{"formula": "Cl-covered m-HfO2(-111) (terminal: 2.3 nm⁻², bridging: 6.9 nm⁻²)", "case": "tricarbonyl(trimethylenemethane)ruthenium adsorbed, 1.31 nm² supercell", "xc": "ωB97M-V//r²SCAN+rVV10", "remark": "not checked against measurements; includes the strain of a crowded layer", "adsorption energy for molecular (undissociated) adsorption, negative if favorable [eV]": -0.58}
{"formula": "pristine TiN(100)", "case": "reaction Ru(tmm)(CO)3 → Ru(tmm)(CO)2* + CO* (Ru(tmm)(CO)3 = tricarbonyl(trimethylenemethane)ruthenium) at a full inhibitor layer of benzoic acid (bound by PhCOOH → C7H5O2* + ½ H2; 5.6 per nm²), 1.78 nm² supercell", "xc": "optB88-vdW//r²SCAN+rVV10", "remark": "not checked against measurements; a surface atom is drawn up, over an unknown barrier; from a constrained structure, not a true saddle", "apparent barrier (transition state vs. separated reactants) [eV]": 6.47, "transition-state energy relative to the adsorbed state [eV]": 6.99, "transition-state energy difference between the inhibited and uninhibited surfaces (inhibited − uninhibited, each at its best site) [eV]": 7.04}
{"formula": "GaN(0001) slab in which three of every four top gallium atoms carry OH and the fourth carries H2O", "case": "reaction O-H* + MoO2Cl2 → O-MoO2Cl* + HCl, 1.05 nm² slab cell, gas phase at 10 Pa", "xc": "transition-state theory on ωB97M-V//r²SCAN+rVV10", "remark": "r2SCAN+rVV10 missed its lab check on sticking probabilities; a lower path may exist; includes a rearrangement of the surface; other bonds change too; the polar slab has an unscreened field; the slab has a lower form", "log10 of the net rate per site in s⁻¹ at 150 °C, ignoring competing reactions": -0.7, "log10 of the net rate per site in s⁻¹ at 250 °C, ignoring competing reactions": 0.0, "log10 of the net rate per site in s⁻¹ at 350 °C, ignoring competing reactions": -0.5, "log10 of the net rate per site in s⁻¹ at 450 °C, ignoring competing reactions": -0.8}
{"formula": "bare W(110)", "case": "H2O adsorbed on a full inhibitor layer of diethyl sulfide (bound by Et2S → C2H5S* + C2H5*; 2.7 per nm²), 1.48 nm² cell", "xc": "transition-state theory on rev-vdW-DF2//r²SCAN+rVV10", "remark": "r2SCAN+rVV10 missed its lab check on layers' densities and losses; the reference surface relaxed to a lower form", "log10 of the rate constant for non-dissociative desorption in s⁻¹ at 150 °C": 12.8}
{"formula": "clean (0001) surface of cobalt", "case": "reaction Ru(EtCp)2 → Ru(EtCp)* + EtCp* (Ru(EtCp)2 = bis(ethylcyclopentadienyl)ruthenium) at a full inhibitor layer of butanal (bound by butanal → C4H7O* + ½ H2; 6.1 per nm²), less one molecule per cell,, 1.47 nm² slab cell, gas phase at 10 Pa", "xc": "transition-state theory on rev-vdW-DF2//r²SCAN+rVV10", "remark": "not checked against measurements; from a constrained structure, not a true saddle; the inhibitors move aside, over an unknown barrier; the reference layer relaxed to a lower form; with estimated vibrations", "log10 of the first-order rate constant for reaction of the adsorbed species, in s⁻¹, at 250 °C": -57.1}
{"formula": "non-crystalline SiO2 with 4.1 surface OH groups per square nanometer", "case": "reaction O-H* + MoO2Cl2 → O-MoO2Cl* + HCl at a full inhibitor layer of butanoic acid (bound by nPrCOOH + OH* → C4H7O2* + H2O; 3.4 per nm²), 1.45 nm² supercell", "xc": "ωB97M-V//r²SCAN+rVV10", "remark": "not checked against measurements; an unconfirmed saddle; one patch of a glass that a learned potential made; the slab has a lower form", "apparent barrier (transition state vs. separated reactants) [eV]": 0.76}
{"formula": "clean (111) surface of rhodium", "case": "tricarbonyl(trimethylenemethane)ruthenium adsorbed on a full inhibitor layer of (dimethylamino)trimethylsilane (bound by SiMe3(NMe2) → SiC5H14N* + ½ H2; 2.0 per nm²), less one molecule per cell,, 0.99 nm² supercell", "xc": "transition-state theory on r²SCAN+rVV10", "remark": "not checked against measurements; crowded by its periodic images; r2SCAN+rVV10's magnetism here may be an artefact; the inhibitors move aside, over an unknown barrier; with estimated vibrations", "Arrhenius Ea for molecular desorption at 250 °C [eV]": 3.58, "base-10 logarithm of the Arrhenius A factor for non-dissociative desorption in s⁻¹ at 250 °C": 19.3, "log10 of the rate constant for non-dissociative desorption in s⁻¹ at 150 °C": -23.3, "log10 of the rate constant for non-dissociative desorption in s⁻¹ at 250 °C": -15.2, "log10 of the rate constant for non-dissociative desorption in s⁻¹ at 350 °C": -9.6}
{"formula": "wurtzite CoO(0001) with 5.7 bridging OH per nm² (a model of cobalt's native oxide)", "case": "reaction O-H* + Mo(PhEt)2 → O-Mo(PhEt)(PhEt·H)* (Mo(PhEt)2 = bis(ethylbenzene)molybdenum), 1.40 nm² cell, gas at 10 Pa", "xc": "transition-state theory on optB88-vdW//r²SCAN+rVV10", "remark": "r2SCAN+rVV10 missed its lab check on sticking probabilities; a lower path may exist; the product can fall back, so it assumes a further step that takes 1 s; this method nearly closes the oxide's gap; with estimated vibrations", "log10 of the net rate per site in s⁻¹ at 150 °C, ignoring competing reactions": -10.9, "log10 of the net rate per site in s⁻¹ at 250 °C, ignoring competing reactions": -11.5, "log10 of the net rate per site in s⁻¹ at 350 °C, ignoring competing reactions": -12.0, "log10 of the net rate per site in s⁻¹ at 450 °C, ignoring competing reactions": -12.3}